Simulation summary

Compound; Symmetry; Functional; Result
tetragonal Mg2AgAu2; P4/mbm; r²SCAN; "mean Bader charge on magnesium atoms 1.61 e; mean Bader charge on silver atoms -0.20 e; mean Bader charge on gold atoms -1.51 e"
orthorhombic TaPtGe; Pnma; r²SCAN; "mean Bader charge on tantalum atoms 1.25 e; mean Bader charge on platinum atoms -1.14 e; mean Bader charge on germanium atoms -0.12 e"